FeB in No. 63 | PBEsol+DMFT | largest lasting moment of a d shell in the paramagnet: 0.800 μB | largest instantaneous moment of a d shell: 1.839 μB
MnAl2 in Fddd, neutral Al vacancy, 24-atom cell | PBEsol+DMFT | largest lasting moment of a d shell in the paramagnet: 2.489 μB | largest instantaneous moment of a d shell: 2.904 μB
HfZrCoAs in P21/m | PBEsol+DMFT | largest lasting moment of a d shell in the paramagnet: 0.112 μB | largest instantaneous moment of a d shell: 1.444 μB | mass enhancement of the quasiparticles: 1.121
CoAl5 in No. 140, neutral Co interstitial (Co(i)), periodic cell with 24 atoms | PBEsol+DMFT | largest lasting moment of a d shell in the paramagnet: 0.083 μB | largest instantaneous moment of a d shell: 1.311 μB
FeIr6Pt in No. 123, neutral Fe vacancy defect (v(Fe)), periodic cell with 32 atoms | PBEsol+DMFT | largest lasting moment of a d shell in the paramagnet: 1.703 μB | largest instantaneous moment of a d shell: 2.371 μB
Zn2VO4 in No. 227 | PBEsol+DMFT | largest lasting moment of a d shell in the paramagnet: 0.975 μB | largest instantaneous moment of a d shell: 1.550 μB
Ru2Co5 in No. 166 | PBEsol+DMFT | largest lasting moment of a d shell in the paramagnet: 0.929 μB | largest instantaneous moment of a d shell: 1.671 μB | mass enhancement of the quasiparticles: 2.263
TaMn4Al3 (1 1 0) surface in No. 123, 6.3 Å thick layer | PBEsol+DMFT | largest lasting moment of a d shell in the paramagnet: 3.360 μB | largest instantaneous moment of a d shell: 3.531 μB